Computed values

## gaseous Ta(SH), name: (sulfanyl)tantalum
r2SCAN-D4//ωB97X-D3(BJ) results
remark: the singlet is spin-contaminated, so the true gap is probably about twice this; a ground state's spin is unsure
electronic energy of the singlet relative to the triplet: 0.29 eV

## gaseous SeS, name: selenium monosulfide
ωB97M-V//ωB97X-D3(BJ) results
remark: the singlet is spin-contaminated, so the true gap is probably about twice this
electronic energy of the singlet relative to the triplet: 0.25 eV

## gaseous Mo(NtBu)(NMe2)⁺, triplet, cation of: (tert-butylimido)(dimethylamido)molybdenum
B2GP-PLYP-D3(BJ)//ωB97X-D3(BJ) results
remark: the singlet is spin-contaminated, so the true gap may differ much; a ground state's spin is unsure; spin-contaminated
electronic energy of the singlet relative to the triplet: -0.02 eV

## gaseous IrHCl⁻, triplet, anion of: chlorohydridoiridium
ωB97M-V//ωB97X-D3(BJ) results
remark: the singlet is spin-contaminated, so the true gap is probably about twice this
electronic energy of the singlet relative to the triplet: 0.41 eV

## gaseous Hf(O)H⁺, triplet, rearranged, cation of: hydridooxohafnium
B2GP-PLYP-D3(BJ)//ωB97X-D3(BJ) results
electronic energy of the singlet relative to the triplet: -0.01 eV

## gaseous Ru(acac)(CO)⁻, triplet, anion of: (acetylacetonato)(carbonyl)ruthenium
B2GP-PLYP-D3(BJ)//ωB97X-D3(BJ) results
remark: the singlet is spin-contaminated, so the true gap may differ much; a ground state's spin is unsure
electronic energy of the singlet relative to the triplet: 0.17 eV

## gaseous Ge(SiH3)⁻, triplet, anion of: (silyl)germanium
B2GP-PLYP-D3(BJ)//ωB97X-D3(BJ) results
remark: the singlet is spin-contaminated, so the true gap is probably about twice this
electronic energy of the singlet relative to the triplet: 0.23 eV

## gaseous RhBr4⁻, triplet, anion of: rhodium tetrabromide
B2GP-PLYP-D3(BJ)//ωB97X-D3(BJ) results
remark: a ground state's spin is unsure
electronic energy of the singlet relative to the triplet: -0.02 eV

## gaseous TaCl(NH2)⁺, triplet, cation of: amidochlorotantalum
r2SCAN-D4//ωB97X-D3(BJ) results
remark: the singlet is spin-contaminated, so the true gap is probably about twice this; a ground state's spin is unsure
electronic energy of the singlet relative to the triplet: 0.14 eV

## gaseous TaF(OH)⁺, triplet, cation of: fluoro(hydroxo)tantalum
ωB97M-V//ωB97X-D3(BJ) results
remark: the singlet is spin-contaminated, so the true gap is probably about twice this
electronic energy of the singlet relative to the triplet: 0.10 eV

## gaseous CuCp(OH)⁺, triplet, cation of: (cyclopentadienyl)(hydroxo)copper
r2SCAN-D4//ωB97X-D3(BJ) results
remark: the singlet is spin-contaminated, so the true gap is probably about twice this
electronic energy of the singlet relative to the triplet: 0.22 eV

## gaseous ClO⁺, triplet, cation of: chlorine monoxide
r2SCAN-D4//ωB97X-D3(BJ) results
remark: the singlet is spin-contaminated, so the true gap is probably about twice this
electronic energy of the singlet relative to the triplet: 0.45 eV

## gaseous Mo(NtBu)(OH)⁻, triplet, anion of: (tert-butylimido)(hydroxo)molybdenum
PBE0-D3(BJ)//ωB97X-D3(BJ) results
remark: the singlet is spin-contaminated, so the true gap is probably about twice this
electronic energy of the singlet relative to the triplet: 0.30 eV

## gaseous RuCl2(NH2)⁺, triplet, cation of: amidodichlororuthenium
ωB97M-V//ωB97X-D3(BJ) results
remark: the singlet is spin-contaminated, so the true gap is probably about twice this
electronic energy of the singlet relative to the triplet: 0.30 eV

## gaseous WOBr⁺, triplet, cation of: bromooxotungsten
ωB97M-V//ωB97X-D3(BJ) results
remark: the singlet is spin-contaminated, so the true gap is probably about twice this
electronic energy of the singlet relative to the triplet: 0.28 eV

## gaseous MoCl5⁻, triplet, anion of: molybdenum pentachloride
B2GP-PLYP-D3(BJ)//ωB97X-D3(BJ) results
remark: the singlet is spin-contaminated, so the true gap is probably about twice this
electronic energy of the singlet relative to the triplet: 0.37 eV